| Formula | Symmetry | Functional | Remark | Result |
|---|---|---|---|---|
| Ba2B3S6Br | #167 | hybrid DFT (HSE06) | - | computed minimum vertical gap between the valence and conduction bands 4.05 eV; density 2.78 g/cm³; energy relative to the most stable decomposition products 17 meV/atom |
| Li2MgSiS4 | Pna21 | DFT (r2SCAN) | - | computed minimum vertical gap between the valence and conduction bands 3.99 eV |
| In2Te3S2 | Cmc21 | hybrid DFT (HSE06) | - | computed minimum vertical gap between the valence and conduction bands 1.58 eV |
| NbBr5 | #2 | hybrid DFT (HSE06) | - | computed minimum vertical gap between the valence and conduction bands 2.50 eV |
| AgCu2PSe3S | Pmn21 | hybrid DFT (HSE06) | - | computed minimum vertical gap between the valence and conduction bands 1.70 eV |
| TlSmO2 | R-3m | hybrid DFT (HSE06) | 4f levels left out | computed minimum vertical gap between the valence and conduction bands 2.48 eV |
| GeSO4 | Pnma | hybrid DFT (HSE06) | - | computed minimum vertical gap between the valence and conduction bands 5.72 eV; density 2.74 g/cm³ |
| SrThN2 | #166 | hybrid DFT (HSE06) | - | computed minimum vertical gap between the valence and conduction bands 1.87 eV |